First-principles data

1. K2CuVS4 [Fddd], Cl substituting for S, 1 in 16: PBEsol net μ_spin per cell 1 μB, largest local spin magnetic moment μ_spin 0.772 μB
2. BaMgAuAg [R3m], neutral point defect V_{Mg}, simulation box of 32 atoms: PBEsol electronic density of states near the Fermi level (within about 0.4 eV) 0.481 states/eV per atom
3. Mg3Zn5S5Te3 [P3m1], point defect Sb_{S} (site 5 of 5), substituted fraction x = 1/15: LDA (remark: doubtful: the moment doesn't fit the electron count, so bands are partly filled on this k-mesh) net μ_spin per cell 0.677 μB, largest local spin magnetic moment μ_spin 0.235 μB
4. YPdGe2 [C2/m], point defect Au_{Pd}, substituted fraction x = 1/8: LDA (remark: doubtful: the cells may differ in a second way, such as a distortion that only some of them made, so their differences needn't come from the stated change) electronic density of states near the Fermi level (within about 0.4 eV) 0.341 states/eV per atom